| formula | space group | system | functional | remark | substitution energy [eV] |
|---|---|---|---|---|---|
| Al6AsP3Sb2 | P3m1 | Ge substituting for Al (Ge_{Al}) (site 4 of 6), 1 out of 18 | r2SCAN meta-GGA | doubtful | 1.49 |
| CoIN2O2 | Pnma | S substituting for N (S_{N}) (site 1 of 2), 1 out of 16 | HSE06+D3(BJ) | doubtful: it includes the strain energy of another functional's geometry | -2.43 |
| BMgPdRh2 | P2/m | Li substituting for Pd (Li_{Pd}), 1 out of 6 | r2SCAN meta-GGA | - | -0.01 |
| NbO6Ra2V | I4/mmm | La substituting for Ra (La_{Ra}), 1 out of 6 | r2SCAN meta-GGA | not the ground state | -1.89 |
| Ta3Al2C | P4132 | Tl substituting for Al, 1 in 16 | PET-OMat-S (machine-learned potential) | - | 2.15 |
| C4Ti2VW | P-1 | Zr substituting for W (Zr_{W}), 1 out of 4 | r2SCAN+rVV10 | doubtful: it includes the strain energy of another functional's geometry | -1.09 |
| D022 NbAl3 | I4/mmm | V substituting for Al (site 2 of 2), 1 in 27 | HSE06 hybrid DFT | doubtful: it includes the strain energy of another functional's geometry | 1.20 |
| tetragonal copper cadmium germanium selenide | - | N substituting for Se (N_{Se}), 1 out of 16 | r2SCAN+SOC | doubtful: it includes the strain energy of another functional's geometry | 2.09 |
| AlCu2InS2Se2 | P1 | Ti substituting for In (Ti_{In}), 1 out of 4 | r2SCAN meta-GGA | - | -1.07 |
| Pd8In2Bi | Cmmm | Zn substituting for In, 1 in 6 | r2SCAN meta-GGA | - | 0.77 |
| As4CaPd6 | P-6m2 | P substituting for As (P_{As}) (9-fold site), 1 out of 12 | PET-OMAD-S (machine-learned potential) | - | -0.39 |
| As3La8Se5 | R-3m | I substituting for Se (I_{Se}) (site 1 of 3), 1 out of 10 | HSE06 hybrid DFT | - | 2.19 |
| Ru2GaB | P21/m | Zn substituting for Ga, 1 in 8 | HSE06 hybrid DFT | - | 0.49 |
| HNa3Te | P6_3/mmc | As substituting for Te (As_{Te}), 1 out of 6 | DFT (PBEsol) | - | 2.53 |
| ZnAs2 | P21/c | Au substituting for Zn (site 1 of 2), 1 in 16 | r2SCAN meta-GGA | - | 1.12 |
| Al3AsBP3 | Pmm2 | Sb substituting for As (Sb_{As}), 1 out of 4 | DFT-LDA | doubtful: it includes the strain energy of another functional's geometry | 1.25 |
| Sr2CaAu2 | P4/mbm | Ta substituting for Ca, 1 in 6 | HSE06 hybrid DFT | doubtful: it includes the strain energy of another functional's geometry | 3.69 |
| Mg2HfPd9 | P4/mmm | Zn substituting for Mg, 1 in 4 | HSE06 hybrid DFT | - | 0.67 |
| Ag3Al2Au8 | Cmmm | Si substituting for Al (Si_{Al}), 1 out of 4 | MACE-MPA-0 (machine-learned potential) | - | 1.02 |
| AlIn2Sc3 | P4/mmm | Cd substituting for In (Cd_{In}), 1 out of 8 | DFT (PBEsol) | - | 0.30 |
| Cr4NiGaS8 | I-4m2 | Se substituting for S (next to 3 Cr and 1 Ni), 1 in 16 | r2SCAN meta-GGA | doubtful: it includes the strain energy of another functional's geometry | 0.24 |
| Ge3Si4Sn | C2 | C substituting for Sn (C_{Sn}), 1 out of 6 | HSE06 hybrid DFT | - | 0.68 |
| HfN7TiZr5 | Cm | Cl substituting for N (Cl_{N}) (site 2 of 7), 1 out of 21 | MACE-MPA-0 (machine-learned potential) | - | 2.89 |
| CN2O2Y2 | P6_3/mmc | B substituting for C (B_{C}), 1 out of 6 | DFT (PBEsol) | - | 1.08 |